Computed values

1. AlCa2Zn16 (R3m, no. 160): r2SCAN meta-GGA absorption cross section per unit volume of a small sphere in water from 400 to 700 nm 8.5 μm²/μm³, absorption cross section per unit volume of a small sphere in water from 700 to 1350 nm 3.6 μm²/μm³
2. LaNi2Si2Y (P-3m1, no. 164): r2SCAN meta-GGA absorption cross section per unit volume of a small sphere in water from 400 to 700 nm 28 μm²/μm³, absorption cross section per unit volume of a small sphere in water from 700 to 1350 nm 5.0 μm²/μm³
3. Pt3Zr (P63/mmc, no. 194): r2SCAN meta-GGA absorption cross section per unit volume of a small sphere in water from 400 to 700 nm 8.7 μm²/μm³, absorption cross section per unit volume of a small sphere in water from 700 to 1350 nm 2.5 μm²/μm³
4. AuCuScZn (F-43m, no. 216): r2SCAN meta-GGA absorption cross section per unit volume of a small sphere in water from 400 to 700 nm 29 μm²/μm³, absorption cross section per unit volume of a small sphere in water from 700 to 1350 nm 3.6 μm²/μm³